Simulation summary

When the Cl_{C} defect in cubic diamond (C) (net charge: +2, unpaired electrons: 1) is calculated with r2SCAN meta-GGA, the distance from Cl to C (the 3 nearest C) is 1.73 Å, the stretching force constant between Cl and C (the 3 nearest C) is 7.9 eV/Å², the distance from Cl to C (the 4th nearest C) is 2.05 Å and the stretching force constant between Cl and C (the 4th nearest C) is 13.4 eV/Å².